Simulation summary

Calculations on YGaAl2N4 [Cm] with GGA-PBEsol (remark: without LO-TO splitting) yield a highest phonon wavenumber at q = 0 (without LO–TO splitting) of 719 cm^-1. Calculations on ordered In$_{0.5}$Ga$_{0.5}$S [P-6m2] with PET-OMAD-S+D3(BJ) (machine-learned potential) (remark: without LO-TO splitting) yield a highest phonon wavenumber at q = 0 (without LO–TO splitting) of 337 cm^-1.